{"formula": "isolated Mn adatom on Au(111) under 1.5% biaxial tensile strain", "xc": "transition-state theory on PBEsol with r2SCAN+rVV10's prefactor", "remark": "not checked against measurements; only a scale, as the barrier is under 3 kT", "per-path rate constant for hopping in the lowest-barrier direction at 25 °C [s⁻¹]": 1.7e+11, "per-path rate constant for hopping in the lowest-barrier direction at 100 °C [s⁻¹]": 3e+11, "per-path rate constant for hopping in the lowest-barrier direction at 250 °C [s⁻¹]": 5.6e+11, "per-path rate constant for hopping in the lowest-barrier direction at 400 °C [s⁻¹]": 7.9e+11}
{"formula": "isolated Na adatom on Pt(100)", "xc": "transition-state theory on RPBE with r2SCAN+rVV10's prefactor", "remark": "the same calculation in r2SCAN+rVV10 missed its lab check on barriers; only a scale, as the barrier is under 3 kT", "per-path rate constant for hopping in the lowest-barrier direction at 400 °C [s⁻¹]": 1.4e+11}
{"formula": "a single V adatom on Cu(100)", "xc": "transition-state theory on r2SCAN+rVV10", "remark": "this method missed its lab check on barriers", "per-path rate constant for hopping in the lowest-barrier direction at 25 °C [s⁻¹]": 180000, "per-path rate constant for hopping in the lowest-barrier direction at 100 °C [s⁻¹]": 5.3e+06, "per-path rate constant for hopping in the lowest-barrier direction at 250 °C [s⁻¹]": 2.4e+08, "per-path rate constant for hopping in the lowest-barrier direction at 400 °C [s⁻¹]": 2e+09}
{"formula": "isolated Ti adatom on Pd(100)", "xc": "transition-state theory on RPBE with PBEsol's prefactor", "remark": "the same calculation in r2SCAN+rVV10 missed its lab check on barriers; the adatom is metastable, as it's lower once it enters or rearranges the surface; the program warned about an electronic state; the slab's magnetism may be an artefact", "per-path rate constant for hopping in the lowest-barrier direction at 25 °C [s⁻¹]": 4.4e-10, "per-path rate constant for hopping in the lowest-barrier direction at 100 °C [s⁻¹]": 1.1e-05, "per-path rate constant for hopping in the lowest-barrier direction at 250 °C [s⁻¹]": 1.2, "per-path rate constant for hopping in the lowest-barrier direction at 400 °C [s⁻¹]": 730}
{"formula": "lone Zn adatom on the Ru(0001)-(1×1)-H surface with H at the fcc sites", "xc": "transition-state theory on r2SCAN+rVV10", "remark": "this method missed its lab check on barriers", "per-path rate constant for hopping in the lowest-barrier direction at 25 °C [s⁻¹]": 6.7e+08, "per-path rate constant for hopping in the lowest-barrier direction at 100 °C [s⁻¹]": 4.3e+09, "per-path rate constant for hopping in the lowest-barrier direction at 250 °C [s⁻¹]": 3.6e+10, "per-path rate constant for hopping in the lowest-barrier direction at 400 °C [s⁻¹]": 1.2e+11}
{"formula": "a single Sn adatom on Rh(111)", "xc": "transition-state theory on PBEsol", "remark": "the same calculation in r2SCAN+rVV10 missed its lab check on barriers", "per-path rate constant for hopping in the lowest-barrier direction at 25 °C [s⁻¹]": 1.2e+10, "per-path rate constant for hopping in the lowest-barrier direction at 100 °C [s⁻¹]": 3.2e+10}